{"compound": "Hf2TaRu", "space_group": "P4/mmm", "system": "(110) surface, 6.8 Å film", "method": "HSE06", "density of states within about 0.2 eV of the Fermi energy [states/eV per atom]": 0.759}
{"compound": "Sc4BBr3Cl2", "space_group": "C2/m, #12", "system": "(010) surface plane, 5.4 Å film", "method": "r2SCAN+SOC", "work function φ [eV]": 2.69}
{"compound": "ordered Ba2AsCl0.5I0.5", "space_group": "P2/m, #10", "system": "neutral antisite chlorine on the arsenic sublattice (ClAs) (site 1 of 2), 32-atom cell, from the pure elements", "method": "PBEsol", "formation energy [eV]": -1.20}
{"compound": "Ba2OsH6", "space_group": "Fm-3m, #225", "system": "(111) surface plane, 13.8 Å film", "method": "vdW-DF2", "ionisation energy [eV]": 2.40}
{"compound": "La4RuCu2Au", "space_group": "Pmm2, #25", "method": "PET-OMAD-S (machine-learned potential)", "mean atomic volume [Å^3/atom]": 24.1}
{"compound": "α-UO3", "space_group": "P-3m1, #164", "system": "neutral hydrogen interstitial defect (H_i), 36-atom cell", "method": "PBEsol", "max. displacement of host atoms [Å]": 0.317}
{"compound": "RhPt2Zn", "space_group": "R-3m, #166", "system": "(10-10) surface plane, 7.9 Å film", "method": "MACE-MPA-0 (machine-learned potential)", "γ_surf [J m⁻²]": 1.69}
{"compound": "Cs2CuAuBr6", "space_group": "I4/mmm", "system": "K substituting for Cs, 1 in 8", "method": "r²SCAN", "computed largest energy gap near the Fermi level [eV]": 1.718, "computed occupied-unoccupied gap [eV]": 0.610}
{"compound": "ordered Rb2Al0.5In2.5", "space_group": "I4mm, #107", "method": "MACE-MPA-0 (machine-learned potential)", "GH [GPa]": 6.60, "E_VRH [GPa]": 17.05, "maximum phonon frequency at Γ (simulation cell) [1/cm]": 187.6, "Poisson's ratio (Hill)": 0.292, "aggregate compressional wave velocity VP [km s⁻¹]": 2.353, "transverse sound velocity vt of the polycrystalline aggregate [km s⁻¹]": 1.275}
{"compound": "Te2As2S", "space_group": "P-1, #2", "system": "sheet, 1 layer", "method": "rVV10", "cleavage energy [J m⁻²]": 0.40}
{"compound": "Rh2Pd3", "system": "(0001) film, about 11 Å thick ({111} on the underlying cubic axes), with Cu for the outermost Rh", "method": "HISS", "computed Eg [eV]": 0.00}
{"compound": "SrLaAuSTe2", "space_group": "Cmcm", "method": "PBEsol", "mean atomic volume [Å^3/atom]": 27.9}
{"compound": "ScTiPt", "space_group": "P-62m, #189", "method": "r²SCAN", "lattice constant a [Å]": 6.593, "length of lattice vector c [Å]": 4.432, "density ρ [g cm⁻³]": 8.597, "mean distance to the closest neighbouring atom [Å]": 2.630, "mean Sc–neighbor distance (15 nearest neighbors) [Å]": 3.176}
{"compound": "MgInGaO4", "space_group": "Imma", "method": "LMBJ", "computed largest energy gap near the Fermi level [eV]": 4.270, "computed occupied-unoccupied gap [eV]": 4.270}
{"compound": "Pt2B", "system": "(10-11) film, about 10 Å thick", "method": "MS1", "density of states within about 0.2 eV of the Fermi energy [states/eV per atom]": 0.344}
{"compound": "ordered Hf0.6Zr0.4C", "space_group": "I4/mmm, #139", "system": "(110) surface plane, 9.3 Å film", "method": "r²SCAN", "γ_surf [J m⁻²]": 1.83}
{"compound": "Co2NiCu2", "space_group": "I4mm", "system": "(110) surface, 6.9 Å film", "method": "HISS", "remark": "doubtful: it includes the strain energy of another functional's geometry", "γ_surf [J m⁻²]": 1.14}
{"compound": "Hf4CN3", "space_group": "P4/mmm", "system": "(110) surface, 4.5 Å film", "method": "r2SCAN+D3(BJ)+SOC", "computed Eg [eV]": 0.00}
{"compound": "ordered Ga0.5Al0.5N", "space_group": "Cm, #8", "system": "neutral vacancy on the nitrogen sublattice (VN) (site 3 of 6), 36-atom cell", "method": "PBEsol", "remark": "doubtful: the moment doesn't fit the electron count, so bands are partly filled on this k-mesh", "computed largest energy gap near the Fermi level [eV]": 2.186, "computed occupied-unoccupied gap [eV]": 0.000}
{"compound": "ordered Zr0.5Ti0.5I2.5Br0.5", "space_group": "Cm, #8", "method": "LDA", "remark": "doubtful: the k-mesh, or the interpolation on it, may be too coarse", "largest atomic spin magnetic moment [Bohr magnetons]": 0.554}
{"compound": "MnAsSe", "space_group": "P21/c", "system": "(001) surface, 10.7 Å film", "method": "LDA", "remark": "doubtful: it includes the strain energy of another functional's geometry", "γ_surf [J m⁻²]": 1.01}
{"compound": "TaNi5", "space_group": "C2/m, #12", "system": "(100) surface plane, 15.2 Å film", "method": "r²SCAN", "work function φ [eV]": 4.66}
{"compound": "Ba2Ag3Al4Sn", "space_group": "P-4m2, #115", "system": "neutral vacancy on the aluminum sublattice (VAl) (site 1 of 3), 30-atom cell, from the pure elements", "method": "r²SCAN", "formation energy [eV]": 0.87}
{"compound": "La4Lu2IrTe2", "space_group": "Amm2", "method": "PBEsol", "transverse sound velocity vt of the polycrystalline aggregate [km s⁻¹]": 1.722, "Debye temperature derived from elastic moduli [K]": 189.5}
{"compound": "Pd2Sn4Sb", "space_group": "R-3m, #166", "system": "neutral antisite tin on the antimony sublattice (SnSb), 28-atom cell", "method": "LAK", "density of states within about 0.4 eV of the Fermi energy [states/eV per atom]": 0.419}
{"compound": "Pd6InSb", "space_group": "P4/mmm, #123", "system": "neutral vacancy on the palladium sublattice (VPd) (site 2 of 2), 32-atom cell, from the pure elements", "method": "rev-vdW-DF2", "remark": "doubtful: it includes the strain energy of another functional's geometry", "formation energy [eV]": 1.10}
{"compound": "ScZrTi2P2", "space_group": "I4mm, #107", "system": "(100) surface plane, 5.5 Å film", "method": "r²SCAN", "density of states within about 0.2 eV of the Fermi energy [states/eV per atom]": 1.223}
{"compound": "V3Al", "space_group": "Cmmm, #65", "method": "WC", "density of states within about 0.2 eV of the Fermi energy [states/eV per atom]": 1.262, "⟨vF⟩ [10⁵ m/s]": 2.662}
{"compound": "Ta2MoAlN2", "space_group": "P4/nmm, #129", "system": "neutral vacancy on the tantalum sublattice (VTa) (site 1 of 2), 48-atom cell", "method": "HSE06", "density of states within about 0.4 eV of the Fermi energy [states/eV per atom]": 0.243}
{"compound": "Rb2KTlBr4", "space_group": "P2/m", "system": "neutral Tl-on-K antisite, 32-atom cell", "method": "DD-r2SCANH", "computed largest energy gap near the Fermi level [eV]": 6.172, "computed occupied-unoccupied gap [eV]": 6.172}
{"compound": "Pb2CdSSe2", "space_group": "Imm2, #44", "system": "(010) surface plane, 8.9 Å film", "method": "r²SCAN", "mean distance to the closest neighbouring atom [Å]": 2.831, "distance between the top and bottom atomic planes of the slab [Å]": 6.175, "shortest nearest-neighbor distance [Å]": 2.730}
{"compound": "CaIrO3-type MgSiO3", "system": "(110) surface plane, 5.2 Å film", "method": "PBEsol+D3(BJ)", "electron affinity (EA) [eV]": 3.12}